First-principles data

At the optB88-vdW//rev-vdW-DF2 level, BI3 adsorbed on Cu(111) (remark: the same calculation in rev-vdW-DF2 missed its lab check on binding energies; some starts fell apart, so it may be short-lived) shows an adsorption free energy in the harmonic approximation at 200 °C and 10 Pa of -0.59 eV, an adsorption free energy in the harmonic approximation at 300 °C and 10 Pa of -0.34 eV and an adsorption free energy in the harmonic approximation at 400 °C and 10 Pa of -0.09 eV.

According to optB88-vdW//rev-vdW-DF2, Rh(acac)(cod) adsorbed on Rh(211) (acac: acetylacetonate, cod: 1,5-cyclooctadiene) (remark: the same calculation in rev-vdW-DF2 missed its lab check on binding energies) has an adsorption free energy in the harmonic approximation at 200 °C and 10 Pa of -1.54 eV, an adsorption free energy in the harmonic approximation at 300 °C and 10 Pa of -1.21 eV and an adsorption free energy in the harmonic approximation at 400 °C and 10 Pa of -0.89 eV.

At the RPBE//rev-vdW-DF2 level, AlCl adspecies on the Al termination of RuAl(100) (remark: the same calculation in rev-vdW-DF2 missed its lab check on binding energies) shows an adsorption free energy in the harmonic approximation at 200 °C and 10 Pa of 0.08 eV, an adsorption free energy in the harmonic approximation at 300 °C and 10 Pa of 0.31 eV and an adsorption free energy in the harmonic approximation at 400 °C and 10 Pa of 0.54 eV.

According to optB88-vdW//rev-vdW-DF2, molecularly adsorbed 1,3-cyclopentadiene on Mo(110) (remark: the same calculation in rev-vdW-DF2 missed its lab check on binding energies) has an adsorption free energy in the harmonic approximation at 200 °C and 10 Pa of -1.05 eV, an adsorption free energy in the harmonic approximation at 300 °C and 10 Pa of -0.77 eV and an adsorption free energy in the harmonic approximation at 400 °C and 10 Pa of -0.49 eV.

According to RPBE//rev-vdW-DF2, MoOBr4 adsorbate on the silicon-terminated (112) face of tetragonal-phase MoSi2 (remark: the same calculation in rev-vdW-DF2 missed its lab check on binding energies; the surface itself rearranges; some starts fell apart, so it may be short-lived) has an adsorption free energy in the harmonic approximation at 200 °C and 10 Pa of -0.47 eV, an adsorption free energy in the harmonic approximation at 300 °C and 10 Pa of -0.20 eV and an adsorption free energy in the harmonic approximation at 400 °C and 10 Pa of 0.08 eV.

According to rev-vdW-DF2, CoH(PF3)4 adsorbed on the Co(0001) surface (remark: this method missed its lab check on binding energies) has an adsorption free energy in the harmonic approximation at 200 °C and 10 Pa of 0.81 eV, an adsorption free energy in the harmonic approximation at 300 °C and 10 Pa of 1.08 eV and an adsorption free energy in the harmonic approximation at 400 °C and 10 Pa of 1.35 eV.

At the RPBE//rev-vdW-DF2 level, SiF2 adsorbed on the Ir(111) surface (remark: the same calculation in rev-vdW-DF2 missed its lab check on binding energies) shows an adsorption free energy in the harmonic approximation at 200 °C and 10 Pa of -1.33 eV, an adsorption free energy in the harmonic approximation at 300 °C and 10 Pa of -1.07 eV and an adsorption free energy in the harmonic approximation at 400 °C and 10 Pa of -0.82 eV.

At the rev-vdW-DF2 level, AlH2Cl adsorbed on Al-terminated Al3Ti(110) (remark: this method missed its lab check on binding energies) shows an adsorption free energy in the harmonic approximation at 200 °C and 10 Pa of -0.60 eV, an adsorption free energy in the harmonic approximation at 300 °C and 10 Pa of -0.34 eV and an adsorption free energy in the harmonic approximation at 400 °C and 10 Pa of -0.09 eV.

At the optB88-vdW//rev-vdW-DF2 level, SiH3CH2CHCH2 adsorbed on Si-terminated NiSi2(111) (remark: the same calculation in rev-vdW-DF2 missed its lab check on binding energies) shows an adsorption free energy in the harmonic approximation at 200 °C and 10 Pa of 0.29 eV, an adsorption free energy in the harmonic approximation at 300 °C and 10 Pa of 0.57 eV and an adsorption free energy in the harmonic approximation at 400 °C and 10 Pa of 0.85 eV.

According to r²SCAN+rVV10//rev-vdW-DF2, CH3 adsorbed on Ni(111) (remark: the same calculation in rev-vdW-DF2 missed its lab check on binding energies) has an adsorption free energy in the harmonic approximation at 200 °C and 10 Pa of -0.94 eV, an adsorption free energy in the harmonic approximation at 300 °C and 10 Pa of -0.69 eV and an adsorption free energy in the harmonic approximation at 400 °C and 10 Pa of -0.45 eV.

At the rev-vdW-DF2 level, the CH4 adsorbate on a Ni/Si-terminated NiSi(010) slab (bulk axes b < a < c) (remark: this method missed its lab check on binding energies) shows an adsorption free energy in the harmonic approximation at 200 °C and 10 Pa of 0.67 eV, an adsorption free energy in the harmonic approximation at 300 °C and 10 Pa of 0.82 eV and an adsorption free energy in the harmonic approximation at 400 °C and 10 Pa of 0.97 eV.

According to r²SCAN+rVV10//rev-vdW-DF2, SiI4 adspecies on the Si termination of CoSi2(111) (remark: the same calculation in rev-vdW-DF2 missed its lab check on binding energies) has an adsorption free energy in the harmonic approximation at 200 °C and 10 Pa of 0.62 eV, an adsorption free energy in the harmonic approximation at 300 °C and 10 Pa of 0.89 eV and an adsorption free energy in the harmonic approximation at 400 °C and 10 Pa of 1.15 eV.

According to rev-vdW-DF2, CHCCHCCCHCHO adsorbed on Ru(10-11) (remark: this method missed its lab check on binding energies) has an adsorption free energy in the harmonic approximation at 200 °C and 10 Pa of -5.99 eV, an adsorption free energy in the harmonic approximation at 300 °C and 10 Pa of -5.63 eV and an adsorption free energy in the harmonic approximation at 400 °C and 10 Pa of -5.28 eV.

At the rev-vdW-DF2 level, Al(CH3)2Cl adsorbed on the Al/Co-terminated CoAl(110) surface (remark: this method missed its lab check on binding energies; some starts fell apart, so it may be short-lived) shows an adsorption free energy in the harmonic approximation at 200 °C and 10 Pa of -0.23 eV, an adsorption free energy in the harmonic approximation at 300 °C and 10 Pa of 0.03 eV and an adsorption free energy in the harmonic approximation at 400 °C and 10 Pa of 0.29 eV.

At the rev-vdW-DF2 level, AlCl3 on Al-terminated θ-CuAl2(001) (remark: this method missed its lab check on binding energies) shows an adsorption free energy in the harmonic approximation at 200 °C and 10 Pa of -0.59 eV, an adsorption free energy in the harmonic approximation at 300 °C and 10 Pa of -0.35 eV and an adsorption free energy in the harmonic approximation at 400 °C and 10 Pa of -0.10 eV.

According to rev-vdW-DF2, SiHI3 adspecies on the Si termination of NbSi2(10-12) (remark: this method missed its lab check on binding energies; an adsorbate has partly split; some starts fell apart, so it may be short-lived) has an adsorption free energy in the harmonic approximation at 200 °C and 10 Pa of -0.36 eV, an adsorption free energy in the harmonic approximation at 300 °C and 10 Pa of -0.09 eV and an adsorption free energy in the harmonic approximation at 400 °C and 10 Pa of 0.17 eV.

According to r²SCAN+rVV10//rev-vdW-DF2, SiCl2 on the Sc/Si-terminated ScSi(010) surface (c < a < b setting) (remark: the same calculation in rev-vdW-DF2 missed its lab check on binding energies) has an adsorption free energy in the harmonic approximation at 200 °C and 10 Pa of -2.16 eV, an adsorption free energy in the harmonic approximation at 300 °C and 10 Pa of -1.91 eV and an adsorption free energy in the harmonic approximation at 400 °C and 10 Pa of -1.66 eV.

According to optB88-vdW//rev-vdW-DF2, SiH3Br adspecies on the Si termination of Mo5Si3(110) (remark: the same calculation in rev-vdW-DF2 missed its lab check on binding energies) has an adsorption free energy in the harmonic approximation at 200 °C and 10 Pa of -0.01 eV, an adsorption free energy in the harmonic approximation at 300 °C and 10 Pa of 0.24 eV and an adsorption free energy in the harmonic approximation at 400 °C and 10 Pa of 0.49 eV.

According to RPBE//rev-vdW-DF2, WCl4 adsorbed on the W(110) surface (remark: the same calculation in rev-vdW-DF2 missed its lab check on binding energies) has an adsorption free energy in the harmonic approximation at 200 °C and 10 Pa of -1.87 eV, an adsorption free energy in the harmonic approximation at 300 °C and 10 Pa of -1.57 eV and an adsorption free energy in the harmonic approximation at 400 °C and 10 Pa of -1.28 eV.

At the RPBE//rev-vdW-DF2 level, AlH2(CH3) adsorbed on the Al/Sc-terminated Al3Sc(111) surface (remark: the same calculation in rev-vdW-DF2 missed its lab check on binding energies; some starts fell apart, so it may be short-lived) shows an adsorption free energy in the harmonic approximation at 200 °C and 10 Pa of -0.16 eV, an adsorption free energy in the harmonic approximation at 300 °C and 10 Pa of 0.09 eV and an adsorption free energy in the harmonic approximation at 400 °C and 10 Pa of 0.35 eV.

At the RPBE//rev-vdW-DF2 level, HI adsorbed on the Al/Rh-terminated RhAl(110) surface (remark: the same calculation in rev-vdW-DF2 missed its lab check on binding energies; some starts fell apart, so it may be short-lived) shows an adsorption free energy in the harmonic approximation at 200 °C and 10 Pa of 0.93 eV, an adsorption free energy in the harmonic approximation at 300 °C and 10 Pa of 1.15 eV and an adsorption free energy in the harmonic approximation at 400 °C and 10 Pa of 1.36 eV.

At the RPBE//rev-vdW-DF2 level, SiH3OCH(CH2N(CH3)2)(CH3) on the Ni-terminated δ-Ni2Si(100) surface (b < a < c) (remark: the same calculation in rev-vdW-DF2 missed its lab check on binding energies; some starts fell apart, so it may be short-lived) shows an adsorption free energy in the harmonic approximation at 200 °C and 10 Pa of 0.03 eV, an adsorption free energy in the harmonic approximation at 300 °C and 10 Pa of 0.34 eV and an adsorption free energy in the harmonic approximation at 400 °C and 10 Pa of 0.65 eV.

At the optB88-vdW//rev-vdW-DF2 level, CpH adsorbed on Si-terminated Mo3Si(110) (remark: the same calculation in rev-vdW-DF2 missed its lab check on binding energies) shows an adsorption free energy in the harmonic approximation at 200 °C and 10 Pa of 0.16 eV, an adsorption free energy in the harmonic approximation at 300 °C and 10 Pa of 0.45 eV and an adsorption free energy in the harmonic approximation at 400 °C and 10 Pa of 0.74 eV.

At the r²SCAN+rVV10//rev-vdW-DF2 level, adsorbed TaBr3 on ε-TaN(10-11) (N termination) (remark: the same calculation in rev-vdW-DF2 missed its lab check on binding energies) shows an adsorption free energy in the harmonic approximation at 200 °C and 10 Pa of -4.62 eV, an adsorption free energy in the harmonic approximation at 300 °C and 10 Pa of -4.31 eV and an adsorption free energy in the harmonic approximation at 400 °C and 10 Pa of -4.00 eV.

At the rev-vdW-DF2 level, CH3NCH2 adspecies on the Si termination of TaSi2(10-12) (remark: this method missed its lab check on binding energies) shows an adsorption free energy in the harmonic approximation at 200 °C and 10 Pa of -0.52 eV, an adsorption free energy in the harmonic approximation at 300 °C and 10 Pa of -0.24 eV and an adsorption free energy in the harmonic approximation at 400 °C and 10 Pa of 0.04 eV.

According to rev-vdW-DF2, CO2 adsorbate on the silicon-terminated (112) face of tetragonal-phase WSi2 (remark: this method missed its lab check on binding energies) has an adsorption free energy in the harmonic approximation at 200 °C and 10 Pa of 0.22 eV, an adsorption free energy in the harmonic approximation at 300 °C and 10 Pa of 0.47 eV and an adsorption free energy in the harmonic approximation at 400 °C and 10 Pa of 0.72 eV.

According to r²SCAN+rVV10//rev-vdW-DF2, SiBrCl3(ads) on HfSi(210) (Si-term., b < c < a) (remark: the same calculation in rev-vdW-DF2 missed its lab check on binding energies) has an adsorption free energy in the harmonic approximation at 200 °C and 10 Pa of 0.49 eV, an adsorption free energy in the harmonic approximation at 300 °C and 10 Pa of 0.73 eV and an adsorption free energy in the harmonic approximation at 400 °C and 10 Pa of 0.98 eV.

At the rev-vdW-DF2 level, CH3Br adsorbed on Si-terminated C49-TiSi2(021) (axes a < c < b) (remark: this method missed its lab check on binding energies) shows an adsorption free energy in the harmonic approximation at 200 °C and 10 Pa of 0.72 eV, an adsorption free energy in the harmonic approximation at 300 °C and 10 Pa of 0.94 eV and an adsorption free energy in the harmonic approximation at 400 °C and 10 Pa of 1.16 eV.

At the r²SCAN+rVV10//rev-vdW-DF2 level, CO2 adsorbed on Ru/Si-terminated CsCl-type RuSi(110) (remark: the same calculation in rev-vdW-DF2 missed its lab check on binding energies) shows an adsorption free energy in the harmonic approximation at 200 °C and 10 Pa of 0.72 eV, an adsorption free energy in the harmonic approximation at 300 °C and 10 Pa of 0.90 eV and an adsorption free energy in the harmonic approximation at 400 °C and 10 Pa of 1.09 eV.

At the rev-vdW-DF2 level, HN(CH3)2 on Al-terminated gamma-TiAl(110) (remark: this method missed its lab check on binding energies) shows an adsorption free energy in the harmonic approximation at 200 °C and 10 Pa of 0.14 eV, an adsorption free energy in the harmonic approximation at 300 °C and 10 Pa of 0.39 eV and an adsorption free energy in the harmonic approximation at 400 °C and 10 Pa of 0.64 eV.

At the optB88-vdW//rev-vdW-DF2 level, CH3NNH adsorbed on Pt(111) (remark: the same calculation in rev-vdW-DF2 missed its lab check on binding energies) shows an adsorption free energy in the harmonic approximation at 200 °C and 10 Pa of -0.28 eV, an adsorption free energy in the harmonic approximation at 300 °C and 10 Pa of -0.02 eV and an adsorption free energy in the harmonic approximation at 400 °C and 10 Pa of 0.24 eV.

According to RPBE//rev-vdW-DF2, AlClI2 adsorbed on Al/Ni-terminated NiAl(110) (remark: the same calculation in rev-vdW-DF2 missed its lab check on binding energies; a pose with a barely broken bond is lower; some starts fell apart, so it may be short-lived) has an adsorption free energy in the harmonic approximation at 200 °C and 10 Pa of 0.54 eV, an adsorption free energy in the harmonic approximation at 300 °C and 10 Pa of 0.80 eV and an adsorption free energy in the harmonic approximation at 400 °C and 10 Pa of 1.06 eV.